DFT results

compound	case	theory	remark	E_c,int from the path's maximum slope, forward direction [MV/cm]	homogeneous-switching coercive field from the path's steepest slope, backward [MV/cm]
HfO₂ in the polar orthorhombic Pca2_1 structure with S substituted on 3.12% of the anion sites	homogeneous switching, Pca2_1 → Pbcm → Pca2_1 with O crossing the cation planes, stress-free Hf₃₂O₆₂S₂ cell	r2SCAN	the same calculation in r2SCAN+rVV10 missed its lab check; real films switch at far lower fields	14.6	14.6
polar orthorhombic (Pca21) ZrO2 with Sn on 6.25% of the cation sites	(001) film at 0% biaxial strain, one quasi-random Zr30Sn2O64 cell, uniform polarization reversal through the tetragonal structure	PBEsol	the same calculation in r2SCAN+rVV10 missed its lab check; real films switch at far lower fields	9.0	10.5
(Mg, Si)-codoped w-AlN with Mg on 8.33% and Si on 8.33% of cation sites	(0001) film, +3% biaxial strain, Al₄₀Mg₄Si₄N₄₈ SQS cell, homogeneous polarization switching via the h-BN-like structure	PBEsol	the same calculation in r2SCAN+rVV10 missed its lab check; real films switch at far lower fields	21.0	21.0
(Ca, Si)-codoped w-AlN with Ca on 16.7% and Si on 16.7% of cation sites	(0001) film, +3% biaxial strain, Al₃₂Ca₈Si₈N₄₈ SQS cell, homogeneous polarization switching via the h-BN-like structure	r2SCAN	the same calculation in r2SCAN+rVV10 missed its lab check; real films switch at far lower fields	31.4	31.7
vacancy-compensated Ga-doped Pca2₁ ZrO₂, Ga on 6.25% of cation sites and vacancies on 1.56% of O sites	ε = -2% (biaxial), (001) film, Zr₃₀Ga₂O₆₃ SQS supercell, uniform P reversal along the tetragonal-mediated path	r2SCAN+rVV10	this method missed its lab check; real films switch at far lower fields	11.6	7.4
(Sr, Zr)-codoped w-AlN with Sr on 12.5% and Zr on 12.5% of cation sites	unstressed, one Al₃₆Sr₆Zr₆N₄₈ SQS, uniform polarity inversion across the flat-layer hexagonal state	LDA	the same calculation in r2SCAN+rVV10 missed its lab check; real films switch at far lower fields	26.2	29.4
polar orthorhombic (Pca21) Hf0.5Zr0.5O2 with Sr on 3.12% of the cation sites and compensating vacancies on 1.56% of the O sites	(001) film at +3% biaxial strain, one quasi-random Zr16Hf15SrO63 cell, uniform polarization reversal with oxygen crossing the cation planes, through Pbcm	LDA	the same calculation in r2SCAN+rVV10 missed its lab check; real films switch at far lower fields	15.3	15.3
vacancy-compensated In-doped Pca2₁ HfO₂, In on 6.25% of cation sites and vacancies on 1.56% of O sites	(001) film, 0% biaxial strain, Hf₃₀In₂O₆₃ SQS cell, homogeneous polarization switching with polar and spacer layers interchanged	LDA	the same calculation in r2SCAN+rVV10 missed its lab check; real films switch at far lower fields	15.0	14.2
vacancy-compensated Gd-doped Pca2₁ Hf₀.₅Zr₀.₅O₂, Gd on 12.5% of cation sites and vacancies on 3.12% of O sites	ε = -2% (biaxial), (001) film, Hf₁₄Zr₁₄Gd₄O₆₂ SQS supercell, uniform P reversal, oxygen moving across the cation planes via a Pbcm structure	r2SCAN	the same calculation in r2SCAN+rVV10 missed its lab check; real films switch at far lower fields	21.1	16.8
wurtzite AlN with Zn on 16.7% of the cation sites and Si on 16.7% of the cation sites	(0001) film at +2% biaxial strain, one quasi-random Al32Zn8Si8N48 cell, uniform polarization reversal through the layered hexagonal structure	r2SCAN+rVV10	this method missed its lab check; real films switch at far lower fields	35.2	35.1
wurtzite AlN with Zr on 6.25% of the cation sites and compensating vacancies on 2.08% of the cation sites	(0001) film at -3% biaxial strain, one quasi-random Al44Zr3N48 cell, uniform polarization reversal through the layered hexagonal structure	r2SCAN	the same calculation in r2SCAN+rVV10 missed its lab check; real films switch at far lower fields	44.0	44.0
polar Pca2₁ Hf₀.₅Zr₀.₅O₂ with cation-site Ta and anion-site N fractions of 12.5% and 6.25% respectively	stress-free, single Hf₁₄Zr₁₄Ta₄O₆₀N₄ special quasirandom structure, collective polarization reversal through the Pbcm intermediate with oxygen crossing the cation planes	PBEsol	the same calculation in r2SCAN+rVV10 missed its lab check; real films switch at far lower fields	16.1	16.3
wurtzite-type ZnO containing 2.08 at.% substitutional selenium on an anion basis	σ = 0, Zn₄₈O₄₇Se cell, uniform +P → layered hexagonal → −P switching	LDA	the same calculation in r2SCAN+rVV10 missed its lab check; real films switch at far lower fields	20.6	20.9
polar orthorhombic (Pca21) ZrO₂ with Y on 9.38% of the cation sites and V on 9.38% of the cation sites	stress-free, single Zr₂₆Y₃V₃O₆₄ special quasirandom structure, collective polarization reversal through the Pbcm intermediate with oxygen crossing the cation planes	r2SCAN+rVV10	this method missed its lab check; the polar phase is strongly distorted; real films switch at far lower fields	12.4	8.5
N/H anion-codoped Pca21 HfO₂, N on 1.56% and H on 1.56% of the anion sublattice	Hf₃₂O₆₂NH cell relaxed to zero stress, spatially uniform P reversal passing through the tetragonal configuration	LDA	the same calculation in r2SCAN+rVV10 missed its lab check; real films switch at far lower fields	18.4	17.7
(Zn, Hf)-codoped w-AlN with Zn on 16.7% and Hf on 16.7% of cation sites	(0001) film, +2% biaxial strain, Al₃₂Zn₈Hf₈N₄₈ SQS cell, homogeneous polarization switching via the h-BN-like structure	LDA	the same calculation in r2SCAN+rVV10 missed its lab check; real films switch at far lower fields	17.8	17.4